Calculations on rock-salt muriate of potash in Fm-3m with PBEsol yield a band gap temperature coefficient near 300 K at fixed lattice of -1.498 meV/K, a clamped-ion dielectric permittivity within GGA-PBEsol of 2.4, a static dielectric constant (PBEsol) of 5.2 and a ⟨ħω⟩ of the polar modes (PBEsol) of 26 meV. Experiment gives it an electronic permittivity of 2.19 (NaCl type, optical frequency) and a static permittivity of 4.75 (298 K).
With PBEsol, we obtain for Li2ZnTeSe in R3m a band gap temperature coefficient near 300 K at fixed lattice of -0.451 meV/K, a clamped-ion dielectric permittivity within GGA-PBEsol of 6.5, a static dielectric constant (PBEsol) of 10.0 and a ⟨ħω⟩ of the polar modes (PBEsol) of 34 meV.
With PBEsol, we obtain for potassium azide in P4/mmm a band gap temperature coefficient near 300 K at fixed lattice of -2.733 meV/K, a clamped-ion dielectric permittivity within GGA-PBEsol of 2.5, a static dielectric constant (PBEsol) of 6.7 and a ⟨ħω⟩ of the polar modes (PBEsol) of 28 meV. Experiment gives KN3 (I4/mcm) an electronic permittivity of 2.3 and a static permittivity of 6.9.